Simulation summary

When alpha-KrF2 (I4/mmm, no. 139) (pressure: 1 GPa) is calculated with r2SCAN+D3(BJ), the conduction-band effective mass is 1.04 m₀. We ran DFT-r2SCAN on Pb3ZrTiSnO9 (Cm, no. 8) (under biaxial strain of -1.5% in the (010) plane, other dimensions fixed) (remark: doubtful) and found that its conduction-band effective mass is 0.41 m₀. When C8H18N2Te4 (C2/m) (-1.5% biaxial strain in the (100) plane) is calculated with rVV10, the conduction-band effective mass is 1.29 m₀. When Ba4Ta2O9 (P63/m) is calculated with DFT-PBEsol, the conduction-band effective mass is 0.99 m₀. When the cesium potassium gallium fluoride Cs2KGaF6 (Fm-3m, no. 225) is calculated with DFT-PBEsol, the conduction-band effective mass is 0.48 m₀. When the lithium manganese tin selenide Li2MnSnSe4 (I-4, no. 82) (under biaxial strain of +3% in the (110) plane) is calculated with DFT-PBEsol, the conduction-band effective mass is 0.87 m₀. We ran DFT-r2SCAN on chalcopyrite ZnSiP2 (I-42d, no. 122) and found that its conduction-band effective mass is 0.35 m₀. Measurements on it find an electron mass of 0.11 m_e (300 K, Hall effect). We ran DFT-r2SCAN on orthorhombic MgSiN2 (+1.6% uniaxial deformation along [001], cell otherwise fixed) and found that its conduction-band effective mass is 0.36 m₀. We ran DFT-PBEsol on the rubidium palladium sulfide Rb2PdS2 (Cmc21, no. 36) and found that its conduction-band effective mass is 0.75 m₀. When the aluminum sulfide Al2S3 (C2/c, no. 15) is calculated with DFT-PBEsol, the conduction-band effective mass is 0.38 m₀. We ran DFT-HSE06 on YCdAsO (P4/nmm, no. 129) and found that its conduction-band effective mass is 0.18 m₀. We ran LAK on Ga2Al3PAs4 (Imm2, no. 44) and found that its conduction-band effective mass is 0.24 m₀.